Simulation summary

compound  case  method  remark  result
the reaction AlCl2I* → AlClI* + Cl* on Al/Ir-terminated IrAl(110)  -  rev-vdW-DF2  this method missed its lab check; the saddle has no imaginary mode on a rigid slab; the saddle is mainly another motion than the bond's breaking  activation barrier from the adsorbed reactant 0.43 eV; energy of the transition state relative to the gas-phase reactant -2.28 eV
cyclo[CH(O)CHCHCHCH]_ads → cyclo[CCHCH(O)CHCH]_ads + H_ads at the molybdenum (321) surface  -  optB88-vdW//rev-vdW-DF2  the same calculation in rev-vdW-DF2 missed its lab check  activation barrier from the adsorbed reactant 0.91 eV
the reaction IrO(MeCp)* → IrO* + (MeCp)* on Ir(211)  -  r2SCAN+rVV10//rev-vdW-DF2  the same calculation in rev-vdW-DF2 missed its lab check  activation barrier from the adsorbed reactant 0.25 eV
*CH3NH → *CH2NH + *H on TaSi2(10-12) (Si-terminated)  -  r2SCAN+rVV10//rev-vdW-DF2  the same calculation in rev-vdW-DF2 missed its lab check  activation barrier from the adsorbed reactant 1.70 eV
reaction OSiO(a) → SiO(a) + O(a) on IrSi(011), Si termination, b < a < c axis convention  -  rev-vdW-DF2  this method missed its lab check  activation barrier from the adsorbed reactant 1.31 eV
bond-breaking step that turns adsorbed CH3OH into adsorbed CH2OH plus hydrogen adatom on Co/Si-terminated CoSi(100)  -  optB88-vdW//rev-vdW-DF2  the same calculation in rev-vdW-DF2 missed its lab check  activation barrier from the adsorbed reactant 1.04 eV; energy of the transition state relative to the gas-phase reactant 0.18 eV
*HCN → *CN + *H on NiSi2(111) (Si-terminated)  -  optB88-vdW//rev-vdW-DF2  the same calculation in rev-vdW-DF2 missed its lab check  activation barrier from the adsorbed reactant 0.82 eV; energy of the transition state relative to the gas-phase reactant -0.04 eV
splitting of Ta(CH3)F4* into TaF4* and CH3* on the Al3Ta(110) surface with aluminum as the outermost layer  -  RPBE//rev-vdW-DF2  -  activation barrier from the adsorbed reactant 0.19 eV
decomposition of adsorbed CH3OH to adsorbed CH3 and adsorbed OH on Ni/Si-terminated NiSi(111)  -  rev-vdW-DF2  this method missed its lab check  activation barrier from the adsorbed reactant 0.87 eV; energy of the transition state relative to the gas-phase reactant 0.02 eV
reaction Co(Me-amd)2* → Co(CH3NC(CH3)NCH2)(Me-amd)* + H* on Al/Co-terminated CoAl(110)  Me-amd: N,N'-dimethylacetamidinate  RPBE//rev-vdW-DF2  -  activation barrier from the adsorbed reactant 0.64 eV; energy of the transition state relative to the gas-phase reactant -0.06 eV
NO* → N* + O* on TiN(100) (N/Ti termination)  -  optB88-vdW//rev-vdW-DF2  the same calculation in rev-vdW-DF2 missed its lab check  activation barrier from the adsorbed reactant 0.92 eV
CH3C(CH3)NH* dissociation to CH3C(CH3)N* + H* at the (110) surface of tungsten  -  RPBE//rev-vdW-DF2  -  activation barrier from the adsorbed reactant 0.63 eV; energy of the transition state relative to the gas-phase reactant -0.38 eV
splitting of AlH(CH3)Cl* into AlHCl* and CH3* on the RuAl(100) surface with aluminum as the outermost layer  -  r2SCAN+rVV10//rev-vdW-DF2  the same calculation in rev-vdW-DF2 missed its lab check  activation barrier from the adsorbed reactant 1.56 eV; energy of the transition state relative to the gas-phase reactant -0.94 eV
dissociation of Ru(CO)2* into Ru(CO)* and CO* on the Ru(0001) surface precovered with CO at 7.9 nm⁻²  slab cell with a surface area of 1.02 nm²  optB88-vdW//rev-vdW-DF2  the same calculation in rev-vdW-DF2 missed its lab check on clean surfaces' barriers; an adsorbed state may be short-lived; the barrier may be too high, as the path starts above the reactants' lowest state  activation barrier from the adsorbed reactant 0.99 eV; reverse activation barrier from the separately adsorbed products 0.66 eV
the reaction Al(N(CH3)2)2I* → Al(N(CH3)2)I* + N(CH3)2* on Al/Sc-terminated Al3Sc(111)  -  rev-vdW-DF2  this method missed its lab check  activation barrier from the adsorbed reactant 0.65 eV; energy of the transition state relative to the gas-phase reactant -1.55 eV
reaction Rh(acac)(CO)* → Rh(acac)* + CO* on Si-terminated MnP-type RhSi(011) (axes b < a < c)  acac: acetylacetonate  rev-vdW-DF2  this method missed its lab check  activation barrier from the adsorbed reactant 0.97 eV